Calculated properties

Crystal, Space group, Functional, Result
CsAcSe2, R-3m, r2SCAN+rVV10, average atomic basin volume of cesium from Bader analysis 40.2 Å3; average atomic basin volume of actinium from Bader analysis 26.4 Å3; average atomic basin volume of selenium from Bader analysis 42.9 Å3
IrY₂Te, #160, r2SCAN+rVV10, N(EF) with SOC 0.63 per eV per atom
Y₂CeN₃, #164, DFT-r2SCAN, average QTAIM charge of Ce 1.81 e; average QTAIM charge of Y 1.94 e; average QTAIM charge of N -1.89 e
BaSr2CaPt, P4/mmm, DFT-r2SCAN, Ba 5p electron count per atom (filled states) 6.0; Ba 5p-band center vs. EF (occupied states) -14.04 eV; Pt 5d electron count per atom (filled states) 9.6; Pt 5d-band center vs. EF (occupied states) -2.94 eV
TlRbFr₂Br₆, #225, r2SCAN+SOC, SOC-induced valence-band spin splitting 0.00 meV; coefficient α of the SOC-induced valence-band spin splitting 0.00 eV Å; spin-splitting energy ΔE (CB) 0.00 meV; spin-splitting coefficient αCB 0.00 eV Å
Li2SrPuCl8, P-1, r2SCAN+U, magnetic moment 0.33 μB/atom
ZnCa₃Ge₃, #12, DFT-r2SCAN, "lightness (L*) 75; CIELAB a* (+ red, − green) -1; b* -2; chroma in the CIE L*a*b* colour space 2"
Zn₃Ni₂₀P₆, #225, DFT-r2SCAN, average QTAIM charge of Ni 0.04 e; average QTAIM charge of Zn 0.51 e; average QTAIM charge of P -0.40 e